triclinic TiZrHfTe₃S₃ [P1, triclinic] by optB86b-vdW (remark: doubtful: it includes the strain energy of another functional's geometry) -> ΔH_mix relative to HfZrTiS₆ (R3) and HfZrTiTe₆ (R3) 14.51 meV/atom